Computed values

Task: estimate the LDA result for As₂Cu₃Pd(001) surface (P-4m2, #115) (slab thickness = 11.8 Å).
Answer: specific surface energy 0.97 J m⁻²

Task: estimate the SevenNet-l3i5 (machine-learned potential) result for ordered RuGe₀.₅Si₀.₅(100) surface (P2₁, #4) (slab thickness = 4.8 Å).
Answer: specific surface energy 1.53 J m⁻²

Q: What does r²SCAN give for a neutral zinc vacancy defect (VZn) in ordered Mg₀.₅Zn₀.₅O (R-3m, #166) (calculated in a cell of 52 atoms)?
A: The highest spin moment of any atom is 0.108 μB.

Task: estimate the GGA-PBEsol result for pyrite-type OsSe₂ (remark: doubtful).
Answer: average DOS within approximately ±0.4 eV of the Fermi level 0.082 states/eV per atom